First-principles data

We ran r2SCAN meta-GGA on F6 Li2 Nb1 (P312) and found that its density of states N(E) averaged over approximately E_F ± 0.2 eV is 0.827 states/eV per atom.
We ran TM on Ba2 Ir1 O6 (Fm-3m) and found that its density of states N(E) averaged over approximately E_F ± 0.2 eV is 0.637 states/eV per atom.
When Fe1 Si2 Ti2 (P4/mbm) is calculated with DFT (PBEsol), the density of states N(E) averaged over approximately E_F ± 0.2 eV is 0.619 states/eV per atom, the electron spin polarization in an energy window around E_F is -11.34 % and the maximum atom-resolved spin moment is 0.910 Bohr magnetons.
When Sc3CoIn2 (P4/mmm) (at 5 GPa) is calculated with WC, the density of states N(E) averaged over approximately E_F ± 0.2 eV is 0.536 states/eV per atom.
When As1 S1 (P6_3mc) is calculated with SCAN+rVV10, the density of states N(E) averaged over approximately E_F ± 0.2 eV is 0.735 states/eV per atom, the Fermi velocity averaged over the Fermi surface is 4.144 10⁵ m/s and the energy difference ΔE with respect to the C2/c phase is 578.3 meV per atom.
When S4 Sc5 Se1 (Immm) (-1% axial strain in the [100] direction) is calculated with r2SCAN meta-GGA, the density of states N(E) averaged over approximately E_F ± 0.2 eV is 0.544 states/eV per atom, the energy relative to the unstrained structure is 0.666 meV per atom and the uniaxial stress (+ tensile, − compressive) is -1.131 GPa.
When S2 Se2 Te2 Zr3 (P-3m1) (+2% (0001) biaxial strain) is calculated with rev-vdW-DF2, the density of states N(E) averaged over approximately E_F ± 0.2 eV is 0.198 states/eV per atom, the energy relative to the unstrained structure is 7.527 meV per atom and the mean in-plane normal stress in the tension-positive convention is 2.229 GPa.
We ran r2SCAN+SOC on Zr2Au4Ga3 (C2/m) and found that its density of states N(E) averaged over approximately E_F ± 0.2 eV is 0.404 states/eV per atom.
We ran SCAN+rVV10 on Al2 Co1 Cu1 Ru1 (P4mm) (+5.4% shear deformation between [001] and [100]) and found that its density of states N(E) averaged over approximately E_F ± 0.2 eV is 0.652 states/eV per atom.
When Ba1 La1 Mn1 O6 Ru1 (I-4) is calculated with r2SCAN meta-GGA, the density of states N(E) averaged over approximately E_F ± 0.2 eV is 0.183 states/eV per atom, the electron spin polarization in an energy window around E_F is -59.27 % and the maximum atom-resolved spin moment is 3.683 Bohr magnetons.
We ran r2SCAN meta-GGA on Zr4O2SbS (P-6m2) (+0.75% shear strain between [0001] and [1-100]) and found that its density of states N(E) averaged over approximately E_F ± 0.2 eV is 0.487 states/eV per atom, its energy relative to the unstrained structure is 0.216 meV per atom and its shear stress is 0.568 GPa.
We ran DFT-LDA on BaAu2 (P6/mmm) and found that its density of states N(E) averaged over approximately E_F ± 0.2 eV is 0.313 states/eV per atom and its Fermi velocity averaged over the Fermi surface is 6.987 10⁵ m/s.